DFT results

Within PBE, Cu in Fm-3m is found to have a D(E) averaged from about 0.4 eV below to about 0.4 eV above EF of 0.318 states/eV per atom.

The (11-20) surface of GaAlO3 in R-3 (9.8 Å film) was studied in PW91, where its IP equals 7.2 eV.

SnSiO4 in C2221, No. 20 was studied in PBEsol, where its ΔEf equals -2.1 eV/atom.

Within r2SCAN, TlGeI3 in Cmcm is found to have a lattice parameter along the a axis of 4.401 Å, a unit-cell parameter b of 14.82 Å and a c of 11.42 Å.

The (0001) face of hcp terbium metal (5.8 Å thick layer) was studied in PBEsol (remark: not the ground state; doubtful: the run may have ended in a false, metastable or unconverged electronic or spin state), where its magnetic moment equals 6.9 μ_B/atom.

As incorporated on the S sublattice in HfSTe in P3m1, No. 156 (site fraction 1/9) was studied in r2SCAN+D3(BJ), where its lattice parameter along the a axis equals 3.772 Å, its c equals 6.418 Å, its average distance from the dopant site to its 3 nearest neighbors equals 2.598 Å and its per-atom volume change ΔV/V0 equals -0.041 %.

Within PBEsol, the (100) face of zinc tin trioxide (ZnSnO3) in C2/m, No. 12 (12.6 Å thick layer) is found to have an IP of 6.2 eV.

Within HSE06@PBE, a neutral Se vacancy (next to 1 Cd and 3 Hg) in Cd2HgZnSe4 in P3m1 (32-atom cell) is found to have a theoretical widest gap in the density of states around EF of 1.479 eV and a theoretical energy gap between occupied and unoccupied states of 1.479 eV.

A neutral Mg vacancy (site 1 of 2) in MgZn2O3 in R3, No. 146 (24-atom cell, chemical potentials of the pure elements) was studied in PBEsol, where its ΔEf equals 8.2 eV.

LiAgSnSbAs in Pmm2, No. 25 was studied in PBE, where its ρ equals 5.492 g cm⁻³, its ⟨dNN⟩ equals 2.714 Å, its mean interatomic distance between antimony and its 6 nearest neighbouring atoms equals 2.861 Å and its mean interatomic distance between arsenic and its 6 nearest neighbouring atoms equals 2.726 Å.

The (11-20) face of MgZnO2 in P3m1, No. 156 (8.2 Å thick layer) was studied in PBE, where its IP equals 5.4 eV.

Within PBEsol, Sn2SiGe3 in Cm, No. 8 is found to have a D(E) averaged from about 0.4 eV below to about 0.4 eV above EF of 0.085 states/eV per atom and an energy relative to the composition-weighted average of SnSi2 and SnGe2 in their Cm forms of 5.025 meV atom⁻¹.